Formula	Case	Theory	Remark	Segregation energy from a substitutional site in bulk RuAl (negative if bound) [eV]
substitutional S at the Al site of the Σ5 (210)[001] symmetric tilt grain boundary in CsCl-type RuAl	solute on the Al site 3.6 Å away from the interface plane, boundary area of 1.19 nm² per solute atom	r2SCAN	not checked against measurements	0.13